Computed values

## orthorhombic ZnFe$_{2}$Ti$_{2}$ (space group Immm, #71)
DFT-r2SCAN results
mean spins by Hirshfeld partitioning (Fe): 1.77 μB